Calculated properties

At the PET-OMat-S+D3(BJ) (machine-learned potential) level, an ultrathin sheet of Zn2NCl (space group R3m, no. 160) (2 layers) shows a cleavage energy E_cl of 0.36 J/m2. According to DFT-LDA, a substitutional Cl impurity at the C site in InV2C (space group P6_3/mmc, no. 194) (under +1.5% of biaxial strain in the (0001) plane (on the ordered crystal's own axes), 25% Cl) has a DOS within ~0.4 eV of E_F of 0.879 states/eV per atom, a net spin magnetization integrated over the cell of 0.003 μ_B and a maximum spin magnetic moment on a single atom of 0.001 μ_B. As measured, InAs (F-43m) has an ionisation energy of 5.42 eV. According to r2SCAN+rVV10, wurtzite indium monoarsenide (10-10) (3.7 Å film) has an ionization potential of 5.28 eV. According to DFT (PBEsol), ordered AlAs0.5Sb0.5 (space group R3m, no. 160) has a volume of 26.0 Å3/atom.